Calculated properties

formula; symmetry; system; method; remark; result
Ti₉Fe₂Au₁₆; I4/mmm; near pair; OFR2; doubtful: it includes the strain energy of another functional's geometry; E_int of the pair (< 0 for attraction) 0.074 eV
chalcopyrite zinc silicon nitride; -; -; HSE; -; V/N 10.3 Å³ per atom
ZrNbNO3; P21; (100) surface, 10.0 Å film; GGA-PBEsol; -; E_surf 1.26 J m⁻²
Cu₃Ag₆Pd₃Sn₄; Cm; -; r2SCAN+rVV10; -; DOS within ~0.4 eV of EF 0.323 states/eV per atom
Mg₂Zn₄S₃Se₃; Cm; neutral S-site vacancy (site 1 of 3), 24-atom cell, μi = μi(pure element); LDA; doubtful: it includes the strain energy of another functional's geometry; defect formation energy 4.04 eV
Pd₂B; Pnnm; Pd-site Zn, substituted fraction x = 1/16; r2SCAN+SOC; doubtful: it includes the strain energy of another functional's geometry; ΔE_sub 1.11 eV
Sc₃MnS₆; R3; Sc-site Pb (site 1 of 3), substituted fraction x = 1/9; HSE; -; ΔE_sub 5.00 eV
LaRuGe; P4/nmm; neutral H in an interstitial position, simulation box of 24 atoms; r2SCAN+SOC; -; DOS within ~0.4 eV of EF 0.624 states/eV per atom
YRh₃P; I4mm; (1 0 0) slab, film 5.9 angstroms in thickness; PET-OMAD-S (machine-learned potential); -; E_surf 1.80 J m⁻²
ordered Pt₂Ge₀.₂Si₀.₈; C2/m; -; r2SCAN+SOC; -; DOS within ~0.4 eV of EF 0.261 states/eV per atom
Y₃Sc₂AlN₆; C2/m; -; r2SCAN+rVV10; -; orientationally averaged effective hole mass (harmonic average) 0.406 m0
strontium peroxide (SrO₂); Immm; (1 0 0) slab, film 10.5 angstroms in thickness; HISS; -; theoretical energy gap 4.04 eV
SrZn2Al6; P4/mmm; K substituting for Sr, 1 in 4; GGA-PBEsol; -; "unit-cell edge length a 4.091 Å; c 9.876 Å; average distance from the impurity site to the 16 nearest atoms 3.377 Å; ΔV/V (per-atom volumes) 0.353 %"
Zr₆AlGa₂N₃; C2/m; -; PET-OMat-S (machine-learned potential); -; V/N 16.3 Å³ per atom
RbZn₄P₃; R3̄m; P-site C (4-fold site), substituted fraction x = 1/12; BLYP; doubtful; "net spin magnetic moment per cell 0.287 Bohr magnetons; largest single-site spin moment (m_max) 0.017 Bohr magnetons"
TiCuAl₅; R3m; Ti-site Zr, substituted fraction x = 1/4; HSE; -; ΔE_sub 0.12 eV
TaIrCoAl; P4mm; neutral Co antisite on the Ta site, simulation box of 32 atoms; r2SCAN+rVV10; -; DOS within ~0.4 eV of EF 0.566 states/eV per atom
Ti₂Pd₂GaBi; I4̄2d; (1 1 0) slab, film 8.6 angstroms in thickness; HSE; -; theoretical direct gap Eg,dir 0.382 eV
Na₃NbS₂Se₂; Fmm2; neutral Se antisite on the Nb site, 32-atom cell, μi = μi(pure element); r²SCAN; -; defect formation energy 4.68 eV
CoPtCuAl₅; -; slab cut parallel to the (110) plane, ≈8 Å thick, Al → Ni substitution at the outermost Al sites; HSE; -; theoretical energy gap 0.00 eV
Sc₂IrBiO₈; Cmmm; -; BLYP; "not the ground state; doubtful: the moment doesn't fit the electron count, so bands are partly filled on this k-mesh"; largest single-site spin moment (m_max) 0.989 Bohr magnetons
Pt3Ni4; R-3m; -; PET-OMat-S (machine-learned potential); -; bulk modulus B 216 GPa
V7Mo2; C2/m; -; GGA-PBEsol; -; Debye characteristic temperature from elastic data 345.5 K
Hf₃Ti₂In; Cmmm; (0 1 0) slab, film 19.8 angstroms in thickness; PET-OMAD-S (machine-learned potential); -; E_surf 2.00 J m⁻²
CdZn₇Se₂Te₆; Pmm2; -; HSE; -; "theoretical largest Eg near the Fermi energy 1.889 eV; theoretical E_gap (HOMO-LUMO) 1.889 eV"
Mg₄RhGa; I4/mcm; -; TPSS; -; DOS within ~0.4 eV of EF 0.379 states/eV per atom
Y₂Cr₂CSi₂; C2/m; (1 0 0) slab, film 8.5 angstroms in thickness; SevenNet-0 (machine-learned potential); -; E_surf 2.09 J m⁻²
Ti₃MoCo₂Si₃; Amm2; -; r2SCAN+rVV10; -; V/N 13.4 Å³ per atom
TiWNi₂Si₂; P2₁/m; -; GGA-PBEsol; -; E_f -0.68 eV/atom
CaInB₂O₆; R3̄; B-site C, substituted fraction x = 1/8; GGA-PBEsol; -; DOS within ~0.4 eV of EF 0.411 states/eV per atom
Mo3Al8; C2/m; Zn substituting for Al (site 4 of 4), 1 in 24; LDA; doubtful: it includes the strain energy of another functional's geometry; ΔE_sub 0.53 eV
YTaGe; P4/nmm; -; GGA-PBEsol; -; DOS within ~0.4 eV of EF 0.747 states/eV per atom